Within SevenNet-l3i5 (machine-learned potential), BaSrLa2F10 (space group C2, monoclinic) (remark: doubtful: the cell and its end members may not have kept one structure) is found to have an energy of mixing from BaLaF5 and SrLaF5 in the C2/c structure of 2.654 meV/atom.